First-principles data

Calculations on Co3Ru2Si10 (space group R-3m, no. 166) (under an applied pressure of 7.5 GPa) with vdW-DF-C09 yield a density of states within about 0.4 eV of the Fermi energy of 0.372 states/eV per atom.
With N12, we obtain for C6H6Br2N2O (space group P-1, no. 2) (remark: doubtful) a hole effective mass (harmonic mean over directions) of 4.776 m_e.
Calculations on CGa4O4 (space group Cmc2_1, no. 36) with r²SCAN yield a ΔHf of -1.54 eV per atom.
Calculations on KLi2NaRb4Te4 (space group I-42m, no. 121) with HSE06 yield a ΔHf of -1.10 eV per atom.
With BEEF-vdW, we obtain for AlBrI2 (space group P-1, no. 2) (under an applied pressure of 4 GPa) a volume of 32.7 Å³ per atom.
Calculations on NbMoTe4 (space group P-3m1) (+2% biaxial strain in the (0001) plane, other dimensions held) with r2SCAN+rVV10 yield a density of states within about 0.4 eV of the Fermi energy of 0.435 states/eV per atom and an average in-plane stress (σxx + σyy)/2 (tensile > 0) of 2.748 GPa.
Calculations on AlPt (space group R-3m, no. 166) (in the unit cell of PtCu) with r²SCAN yield a mean distance to the closest neighbouring atom of 2.650 Å and an avg. NN distance at the Al site (12 neighbors) of 2.683 Å.
Calculations on double perovskite strontium aluminum niobate (+2.25% biaxial strain in (111), no Poisson relaxation) with HSE06 yield a calculated Eg^dir of 4.432 eV, an E(ε) − E(0) of 16.03 meV per atom and an average in-plane stress (σxx + σyy)/2 (tensile > 0) of 9.256 GPa.